DFT results

When BaCe2PdS5 in I4/mcm, No. 140 is calculated with r2SCAN, the calculated band gap is 0.00 eV.